Calculated properties

With r2SCAN+rVV10//rev-vdW-DF2, we obtain for the reaction Mo((CH3)3CN)N* → Mo((CH3)3CN)* + N* on Mo/N-terminated β-Mo2N(001) (remark: the same calculation in rev-vdW-DF2 missed its lab check; the program warned about an electronic state) a forward barrier Ea,fwd, referenced to the adsorbed reactant of 1.13 eV. Calculations on an isolated neutral B–Cs atom pair (lowest electronic state found, unrestricted calculation) with scalar-relativistic CCSD(T) (remark: the basis may hold a barely bound electron too tightly; unlike r2SCAN's) yield a Nα − Nβ at R = 0.15 Å of 2. With r2SCAN+rVV10, we obtain for an unsupported 4-cation-layer (010) slab cleaved from ferroelectric o-ZrO₂ (Pca21) (polar c direction, relaxed lateral lattice parameters, as-cut area basis, both faces bare) (remark: not checked against measurements; the k-mesh can miss a band edge) an ionization energy averaged over both surfaces of 7.49 eV, an electron affinity χ (two-surface average) of 3.43 eV and a calculated band-gap energy (counting any surface states) of 4.0 eV. Calculations on one added water molecule (whole or as two hydroxyls) in amorphous In-Ga-Zn oxide (In:Ga:Zn = 3:2:1) (at a site beside a void where it rests at charge 0 as two hydroxyls, with O bonded to In at 2.19 Å, In at 2.27 Å, In at 2.38 Å, and O bonded to Ga at 1.96 Å, Ga at 2.02 Å) with HSE06 (relaxed in HSE06) (remark: a learned potential made the glass; not checked against measurements, and a related check on crystals missed; one site in one model) yield a ΔE(molecule → 2 OH) of -0.12 eV. Calculations on a surface Cu atom (bonded to H and 9 Cu, and to Si of the adsorbate; 0.1 Å above the adsorbate-free surface's top heavy atom; one of 2 alike) beside intact adsorbed SiH3Me on adsorbate-free Cu(111) (coverage 1.14 × 10¹⁴ cm⁻²) with r2SCAN ΔSCF on r2SCAN+rVV10 geometries (remark: its lab check passed, but had no case like this) yield a BE(Cu 2p3/2) relative to the Fermi edge with single-line experimental calibration of 933.35 eV, a Cu 2p3/2 binding energy shift relative to the substrate peak of 0.54 eV, a Cu 2p3/2 BE shift from the substrate line (initial-state part only) of 0.76 eV and a final-state (screening) contribution to the Cu 2p3/2 binding energy shift from the substrate line of -0.22 eV. With rev-vdW-DF2//r2SCAN+rVV10, we obtain for the reaction Si2Cl6(g) → Si2Cl5* + Cl* (dissociative adsorption; the two halves go to the two atoms of one dimer) at whichever two nearby dimer atoms give the lowest path (bare Si and bare Si) on clean Si(001) 2×1 (cell cross-section 2.36 nm² parallel to the surface) (remark: r2SCAN+rVV10 missed its lab check on barriers; a lower path may exist) an energy barrier measured from the adsorbed state of 0.39 eV, an energy of the transition state above the separated reactants of -0.23 eV, an Ea,rev of 2.23 eV and an energetic span δE, max(Ej − Ei) with state j after state i of 0.39 eV. With ωB97M-V//ωB97X-D3(BJ), we obtain for gaseous GeHFCl2 (name: dichlorofluorogermane) an energy change of the cation on relaxation from the neutral geometry of -0.74 eV. With B3LYP-D4/C-PCM, we obtain for the second intermediate species formed when an aqueous HF₂⁻ ion breaks the silicon–germanium bond of the SiGe model compound SiH₂(OH)-GeH₃ (3 further explicit waters, etchant at 1 mol/L, associative path; at this point: with the bond broken and a new group on the center) a Si(central)–Ge(leaving) bond length of 4.122 Å, a new Si–F bond length of 1.632 Å and an entering group–reaction centre–leaving group bond angle of 170 °. Calculations on a phosphorus dopant on an oxygen site in corundum (Al₂O₃) (overall spin moment 1 μB when the defect charge is 0, 0 μB when it is -1) with r2SCAN meta-GGA (remark: this method missed its lab check) yield a (0/-1) acceptor level above the valence band of 3.68 eV and a (0/-1) acceptor level below the conduction band of 3.47 eV. Calculations on AlMe2Cl adsorbed on 4H-SiC(000-1), with one H on each top C atom (molecularly adsorbed at 1.02 per nm²) with ωB97M-V//r2SCAN+rVV10 (remark: not checked against measurements; counts from the monomer, though the vapour can be largely dimers) yield an adsorption energy, negative when adsorption is favourable of -0.53 eV. With r2SCAN meta-GGA, we obtain for a Zn atom (bonded to 3 O; to 4 O without the defect; 2.94 Å from the defect) at interstitial H (charge +1; as a hydroxyl; nearest metals Ga at 2.4 Å, In at 2.7 Å, Zn at 2.9 Å, In at 2.9 Å and Zn at 3.2 Å) in low-density a-InGaZnO₄ model with ρ = 4.75 g·cm⁻³ (remark: not checked against measurements; a learned potential made the glass; without the cell's charged background, about 0.2 eV higher per unit of positive charge; with the core hole its sign may differ) a Zn 1s binding energy shift in the initial-state approximation, relative to the Zn mean in the pristine film of 0.39 eV and an initial-state zinc 1s core-electron binding energy minus that of the same atom without the defect of 0.29 eV. Calculations on the Σ73 (830)[001] symmetric tilt grain boundary in fcc Ir with PBEsol + SOC + Landauer transport (remark: the same calculation in r2SCAN missed its lab check) yield an area-specific resistance of 0.770 fΩ m², a mean electron reflection probability of 60.0 % and an area-normalised Landauer conductance, G/A of 0.7791 ×10¹⁵ S/m². Calculations on a gallium dopant on a tin site in tetragonal rutile O₂Sn (charge 0, spin 1/2, about C2v symmetry, nucleus: Sn with 6 O at 2.02 to 2.19 Å, 2.19 Å from the atom with the most spin, mean of 2 alike) with DD-PBE0 on HSE06 geometries yield a local spin population from Voronoi analysis of -0.006 electrons. Calculations on the reaction MoO2Cl2 → MoOCl2* + O* at a full inhibitor layer of acetylacetone (enol) (bound by Hacac → C5H7O2* + ½ H2; 3.3 per nm²) on bare Mo(110) (1.54 nm² cell, gas at 10 Pa) with transition-state theory on r2SCAN+rVV10 (remark: not checked against measurements; from a constrained structure, not a true saddle; the adsorbed precursor is ionized, so this holds only at about one per cell; the inhibitors move aside, over an unknown barrier; the product can fall back, so it assumes a further step that takes 1 s; the top may be a constrained point on the way into the layer; with estimated vibrations) yield a log10 of the net rate per site in s⁻¹ at 250 °C, ignoring competing reactions of 2.8, a log10 of the net rate per site in s⁻¹ at 400 °C, ignoring competing reactions of 1.6 and a log10 of the net rate per site in s⁻¹ at 550 °C, ignoring competing reactions of -1.0. With CCSD(T)//ωB97X-D3(BJ), we obtain for dissociative electron ionisation of isolated PH(NH₂) (products: PH, NH₂⁺, 2 e⁻) (remark: not checked against measurements; a structure keeps a stray imaginary mode) a thermodynamic energy threshold E_thr at 0 K of 14.35 eV. With CCSD(T)//ωB97X-D3(BJ), we obtain for F⁻ production by DEA to gas-phase SiF₃(OSiH₃) with SiF₂(OSiH₃) as the neutral fragment (remark: not checked against measurements) a thermodynamic energy threshold E_thr at 0 K of 3.77 eV. With rev-vdW-DF2//r2SCAN+rVV10, we obtain for Ti(OiPr)4 adsorbed on Si0.5Ge0.5(100)-(2×1), with one H on each dimer atom (molecularly adsorbed at 0.41 per nm²) (remark: not checked against measurements; one random arrangement of the alloy) an adsorption energy, negative when adsorption is favourable of -0.72 eV. With DLPNO-CCSD(T)/CBS//B3LYP-D4 plus ωB97M-V/SMD solvation, we obtain for the aqueous cleavage of the Si-Si bond of Si(SiH3)(NH2)(OH)-SiH3 (a cluster model of silicon with nitrogen) by water (3 additional explicit water molecules, pure water, associative mechanism) (remark: this method missed its lab check; the change with temperature is unreliable) a common logarithm of the transition-state theory (TST) rate per bond per second in pure water at 80 °C of -0.9 and a common logarithm of the transition-state theory (TST) rate per bond per second in pure water at 160 °C of 0.0. With r2SCAN on r2SCAN+rVV10 geometries, we obtain for 2H-MoSe2 (P63/mmc) with As on 6.25% of the Se sites (2.0×10²¹ cm⁻³) (bulk layered crystal, periodic array of neutral dopants, at the undoped r2SCAN+rVV10 lattice, no spin-orbit coupling) (remark: not checked against measurements) an energy of the conduction valley at 0.25 of the way from K to H relative to the band edge (undoped host) of 0.179 eV, a change on doping in the energy of the conduction valley at 0.25 of the way from K to H relative to the band edge of 0.007 eV, a depth of the valence valley at K below the valence band edge (undoped host) of 0.323 eV and a change on doping in the depth of the valence valley at K below the valence band edge of 0.170 eV. With r2SCAN+rVV10, we obtain for an MFM capacitor at 0 V (ferroelectric: tetragonal P4mm PbTiO₃ (001), both electrodes: Pt (001)) (17 cation planes thick, ending in TiO2, fcc Pt strained to fit the film, abrupt single-domain model, with Nb in place of all the outermost cations at its top interface, polarized away from the top interface, planes counted from the interface that the polarization points away from) (remark: not checked against measurements) a layer-averaged cation Bader charge (cation layer 13) of 2.28 e, a layer-averaged cation Bader charge (cation layer 14) of 1.42 e, a layer-averaged cation Bader charge (cation layer 15) of 2.28 e, a layer-averaged cation Bader charge (cation layer 16) of 1.43 e and a layer-averaged cation Bader charge (cation layer 17) of 2.11 e. Calculations on the complex formed by a carbon dopant on an oxygen site and a nitrogen dopant on an oxygen site in low quartz (O₂Si) (charge +1, atom: N with 1 C at 1.33 Å and 2 Si at 1.84 to 1.89 Å, part of the defect) with PBEsol ΔSCF on r2SCAN geometries (remark: such values missed their lab check; less sure, as charge may have moved towards the hole) yield a N 1s core-level binding energy shift relative to substitutional N on the O site in charge state -1 of 6.73 eV. With r2SCAN with half a core hole, we obtain for an O atom (of a hydroxyl; neighbours Zn at 2.02 Å (which has 4 O), In at 2.25 Å (5 O), In at 2.40 Å (5 O); H at 0.992 Å; 0.99 Å from the defect) at interstitial H (charge +1; as a hydroxyl; nearest metals Zn at 2.5 Å, In at 2.6 Å, Ga at 2.6 Å, In at 2.7 Å and In at 3.0 Å) in non-crystalline In–Ga–Zn oxide with [In]:[Ga]:[Zn] = 4:1:1 (broadened by 1 eV, energy scale aligned to the experimental peak of ZnO) (remark: such values missed their lab check; a learned potential made the glass) an O K-edge absorption onset at a cross section of 0.25 Mb of 533.38 eV, an O K-edge XAS centroid (528–548 eV) of 539.81 eV, an O K-edge NEXAFS peak position (1st of 2) of 535.4 eV and an O K-edge absorption peak energy (2nd of 2 peaks) of 539.6 eV. With r2SCAN meta-GGA, we obtain for a Ga atom (bonded to 4 O; 3.23 Å from the defect) at an O vacancy (charge 0; the missing O was bonded to 1 Ga and 3 Zn; nearest metals Zn at 2.1 Å, Zn at 2.1 Å, Zn at 2.5 Å, Ga at 2.6 Å and Ga at 3.1 Å) in non-crystalline In–Ga–Zn oxide with [In]:[Ga]:[Zn] = 1:3:6 (remark: not checked against measurements; a learned potential made the glass; with the core hole its sign may differ) a Ga 1s binding energy shift in the initial-state approximation, relative to the Ga mean in the pristine film of 0.30 eV and an initial-state gallium 1s core-electron binding energy minus that of the same atom without the defect of 0.04 eV. With r2SCAN meta-GGA, we obtain for a Zn atom (bonded to 5 O; 3.02 Å from the defect) at interstitial H (charge -1; as a hydroxyl; nearest metals Zn at 2.4 Å, Ga at 2.5 Å, Ga at 2.6 Å, In at 2.8 Å and Ga at 2.8 Å) in non-crystalline In–Ga–Zn oxide with [In]:[Ga]:[Zn] = 2:1:2 (remark: not checked against measurements; a learned potential made the glass; the structure isn't a minimum in HSE06; it may ionize in a larger cell; metals trap two of the electrons, and in HSE06 such forms are almost never as stable as charge +1; includes a lasting rearrangement of the glass; without the cell's charged background, about 0.2 eV higher per unit of positive charge; with the core hole its sign may differ) a Zn 1s binding energy shift in the initial-state approximation, relative to the Zn mean in the pristine film of 0.18 eV and an initial-state zinc 1s core-electron binding energy minus that of the same atom without the defect of 0.07 eV.